First-principles data

r2SCAN on HSE06 geometries run on Si (silicon), Pt_Si-S_Si pair, charge +1, spin 1/2, about C1 symmetry, nucleus: Si with 4 Si at 2.35 to 2.36 Å, 5.94 Å from the atom with the most spin finished: N↑ − N↓ in the atom's Voronoi cell = 0.035 electrons
HSE06 on r2SCAN geometries run on amorphous InGaZnO4 (cooled at 3 K/ps), Zn atom (bonded to 4 O at 1.90 to 2.11 Å), defect-free, quenched sample 6 (remark: such values missed their lab check; a learned potential made the glass) finished: zinc-67 quadrupolar coupling C_Q = 25.9 MHz
RPBE ΔSCF on r2SCAN+rVV10 geometries run on bare (111)-oriented palladium surface, surface Pd atom (bonded to 9 Pd, and to F of the adsorbate; level with the adsorbate-free surface's top heavy atom; one of 8 alike) beside reacted ClF3 (split into Cl (on Pd) and 3 × F (on Pd)), θ = 0.95 nm⁻² (remark: its lab check passed, but had no case like this; other products may be lower) finished: Pd 3d5/2 binding energy (referenced to the Fermi level, calibrated to one measured line) = 334.82 eV, Pd 3d5/2 core-level shift with respect to the substrate line = -0.27 eV
DD-PBE0 on HSE06 geometries run on monoclinic hafnia, N_O-Ta_Hf pair, charge -1, spin 1/2, on the O site with 4 Hf at a mean 2.20 Å, about C1 symmetry, nucleus: Ta with 6 O at 2.05 to 2.24 Å and 1 N at 2.12 Å, part of the defect and with the most spin (remark: transition-metal guests' couplings missed their lab check; much of the isotropic part may be the PAW potential's error; the PAW potential made test molecules' isotropic parts too large; the orbital term is left out, and may be large; the isotropic part lacks core polarization) finished: A_iso(¹⁸¹Ta) = -520 MHz